compound; system; functional; remark; result
Si(CH2Cl)(CH3)2-OSiH3 (cluster model of a silylated oxide or low-k film) undergoing Si-O bond cleavage by H3PO4 in water; 3 additional explicit water molecules, 1 M etchant, direct pathway without adduct formation; ωB97M-V/SMD//B3LYP-D4; this method missed its lab check; "relative Gibbs energy of the pre-reactive complex (25 °C, separated reactants as zero) 31.4 kJ mol⁻¹; Gibbs energy at 25 °C of the activated complex (forming Si···O, breaking Si···O, transfer of 3 H) minus that of the isolated reactants 103.0 kJ mol⁻¹; Gibbs energy ΔG of the post-reactive complex relative to the reactants at infinite separation (25 °C) 20.2 kJ mol⁻¹"
OH⁻ attack, with N(CH3)4⁺, on the Si-Si bond of SiF-Si in water, at a corner site of a ten-atom Si cluster capped with H that models a Si(111) surface; 3 additional explicit water molecules, 1 M preassociated etchant, associative pathway; ωB97M-V/C-PCM//B3LYP-D4; this method missed its lab check; "relative Gibbs energy of the pre-reactive complex (25 °C, separated reactants as zero) 36.9 kJ mol⁻¹; relative Gibbs energy of TS1 (Si-O formation, 25 °C, separated reactants taken as zero) 40.9 kJ mol⁻¹; ΔG(separated reactants → intermediate adduct) at 25 °C -31.9 kJ mol⁻¹; ΔG(separated reactants → TS2) at 25 °C (H transfer with Si–Si bond breaking) 1.3 kJ mol⁻¹; Gibbs energy ΔG of the post-reactive complex relative to the reactants at infinite separation (25 °C) -102.9 kJ mol⁻¹"